Benchmark for Hf6Fe16Si7 (Fm-3m)

### Lattice constant a
| source | value | notes |
|---|---|---|
| GGA-PBE | 11.38 Å | calculated |
| expt. | 11.48 Å | Mg6Cu16Si7 type, X-ray powder diffraction |